{"formula": "ZnSc2Se4", "sg": "Fd-3m", "xc": "PBEsol", "ΔEf [eV per atom]": -1.40}
{"formula": "LiEuO2(100)", "sg": "Pnma", "case": "16.9 Å film", "xc": "PBEsol", "computed band-gap energy [eV]": 0.00}
{"formula": "RuPdZnGa", "sg": "F-43m", "case": "neutral ruthenium on the zinc site (Ru_Zn), 32-atom cell, from the pure elements", "xc": "HSE06", "remark": "doubtful: it includes the strain energy of another functional's geometry", "defect formation energy [eV]": 2.35}
{"formula": "hexagonal diamond (carbon)", "xc": "PBEsol", "electron effective mass m* [m_0]": 0.37, "experiment": "C (diamond, Fd-3m): electron mass = 0.386 m_e (single crystal, conductivity, time-resolved cyclotron resonance)"}
{"formula": "BaCd2", "sg": "Imma", "case": "Rb substituting for Ba, 1 in 8", "xc": "PBEsol", "mean density of states in a window of roughly ±0.4 eV centred on EF [states/eV per atom]": 0.737}
{"formula": "BaAu2O2", "sg": "Fddd", "case": "strontium substitutional on barium (Sr_Ba), 1 in 6", "xc": "HSE06", "computed largest energy gap near the Fermi level [eV]": 2.478, "computed HOMO-LUMO energy gap ΔEHL [eV]": 2.478}
{"formula": "Ca4MgTe5", "sg": "Immm", "xc": "mBEEF", "ΔEf [eV per atom]": -1.62}
{"formula": "UPS", "sg": "P4/nmm", "case": "neutral sulfur on the phosphorus site (S_P), 24-atom cell, from the pure elements", "xc": "SevenNet-l3i5 (machine-learned potential)", "defect formation energy [eV]": -0.36}
{"formula": "Zn4As2Se", "sg": "Cmcm", "case": "antimony substitutional on zinc (Sb_Zn) (4-fold site), 1 in 16", "xc": "HSE06", "computed largest energy gap near the Fermi level [eV]": 0.414, "computed HOMO-LUMO energy gap ΔEHL [eV]": 0.414, "total magnetic moment per cell [μB]": 1, "largest single-site spin moment (m_max) [μB]": 0.416}
{"formula": "Hf3S5Te", "sg": "P31m", "xc": "r2SCAN+D3(BJ)", "mean atomic volume [A^3/atom]": 24.4}
{"formula": "Ra2ZrSnO6", "sg": "Fm-3m", "case": "neutral radium on the zirconium site (Ra_Zr), 40-atom cell", "xc": "rev-vdW-DF2", "remark": "doubtful", "total magnetic moment per cell [μB]": 0.249, "largest single-site spin moment (m_max) [μB]": 0.039}
{"formula": "Rb3MgH5", "sg": "I4/mcm", "case": "sodium substitutional on rubidium (Na_Rb) (8-fold site), 1 in 12", "xc": "r2SCAN", "energy of substitution [eV]": 0.38}
{"formula": "NiCu3", "sg": "P4/mmm", "case": "(110) surface, 3.5 Å film", "xc": "HSE06", "computed band-gap energy [eV]": 0.00, "experiment": "bulk Cu0.75Ni0.25 (alloy, Fm-3m): band gap = 0 eV (metallic, no gap)"}
{"formula": "chalcostibite CuSbS2", "sg": "Pnma", "case": "Pt substituting for Cu, 1 in 8", "xc": "HSE06", "remark": "doubtful: it includes the strain energy of another functional's geometry", "energy of substitution [eV]": 1.20}
{"formula": "Ni2Cu4Al(11-20)", "sg": "R3m", "case": "3.8 Å film", "xc": "PBEsol", "surface energy [J/m^2]": 1.96}
{"formula": "MgTi5(11-20)", "sg": "P-6m2", "case": "7.3 Å film", "xc": "PET-OMat-S (machine-learned potential)", "surface energy [J/m^2]": 1.57}